Computed values

r²SCAN predicts that a neutral vacancy on the O sublattice (3-fold site) in La<sub>2</sub>ScPdO<sub>6</sub> (C2/m, no. 12) (30-site supercell) has an average outward movement of the atoms coordinating the defect site of -0.025 Å and a maximum host-atom displacement Δr<sub>max</sub> of 0.468 Å.
MACE-MPA-0 (machine-learned potential) predicts that La2GaTe (R-3m) has a K<sub>0</sub> of 44 GPa.
HSE predicts that Ti<sub>8</sub>In(001) surface (I4/mmm, no. 139) (t<sub>film</sub> = 3.9 Å) has a computed band gap of 0.00 eV.
mBJ predicts that Pb substituting for Ge in InGeO3 (P-31m) (1 in 6) has a computed largest gap near E<sub>F</sub> of 2.717 eV and a computed occupied-unoccupied gap of 2.717 eV.
GGA-PBEsol predicts that Ba<sub>2</sub>TaAs<sub>3</sub> (Cmcm, no. 63) (remark: without LO-TO splitting) has a highest Γ-point phonon frequency of 250 1/cm.
HSE06+D3 predicts that a sheet of Sn<sub>2</sub>Ge<sub>2</sub>S<sub>3</sub>Se<sub>5</sub> (Pm, no. 6) (1-layer slab) has a computed min. direct gap of 1.222 eV.
rMS-RPBEl predicts that a sheet of AuCoF6 (P-1) (3 layers) has an ionization potential of 8.13 eV.
PBEsol+D3 predicts that In<sub>2</sub>Ga<sub>3</sub>Sb<sub>5</sub> (I-4m2, no. 119) (remark: doubtful: it includes the strain energy of another functional's geometry) has an E<sub>f</sub> of -0.09 eV per atom.
HSE gives PdFeCl4 (I-4) (remark: doubtful: the result may owe much to the strain of another method's geometry) a computed largest gap near E<sub>F</sub> of 1.377 eV and a computed occupied-unoccupied gap of 1.377 eV.
PBEsol+DMFT gives Pd<sub>2</sub>NiAu(11-20) surface (R-3m, no. 166) (t<sub>film</sub> = 4.1 Å) a largest long-lived d-shell local moment in the paramagnetic state of 0.918 μB and a maximum short-time (τ = 0) d-shell moment of 1.053 μB.
GGA-PBEsol predicts that CsHgFCl<sub>2</sub>(010) surface (P2<sub>1</sub>/m, no. 11) (t<sub>film</sub> = 11.2 Å) has an ionization potential of 6.23 eV.
rVV10 gives W<sub>2</sub>Sn<sub>2</sub>Te<sub>5</sub>S<sub>3</sub> (P1, no. 1) a crystallographic density D<sub>x</sub> of 6.639 g/cc, an average nearest-neighbor distance of 2.634 Å, a unit-cell parameter a of 6.861 Å, a unit cell dimension b of 7.054 Å, a lattice parameter c of 7.938 Å and an average distance between each Te atom and its closest neighbour of 2.813 Å.
MACE-MPA-0 (machine-learned potential) gives BaSr<sub>4</sub>Ca<sub>8</sub>(110) surface (C2/m, no. 12) (t<sub>film</sub> = 15.5 Å) a surface energy σ of 0.41 J/m².
r2SCAN-L predicts that a neutral vacancy on the C sublattice in Ta<sub>5</sub>CN<sub>4</sub> (P-6m2, no. 187) (40-site supercell, all Δμ = 0 relative to the elemental phases) (remark: doubtful: it includes the strain energy of another functional's geometry) has a defect formation energy of 2.12 eV.
HISS predicts that a sheet of W3Mo2S5Se5 (Cm) (1 layer) has a computed min. direct gap of 2.113 eV and a harmonic average of the effective mass of holes over crystal directions of 0.398 mₑ.
HSE gives a substitutional Br impurity at the Se site (site 3 of 3) in Mg<sub>2</sub>Zn<sub>4</sub>S<sub>3</sub>Se<sub>3</sub> (Pm, no. 6) (1 in every 6 substituted) (remark: doubtful: it includes the strain energy of another functional's geometry) a substitution energy E<sub>sub</sub> of 1.93 eV.